First-principles data

[WC] Hg₄SeS₃ (#215): energy of mixing from HgS and HgSe in the F-43m structure = 4.500 meV/atom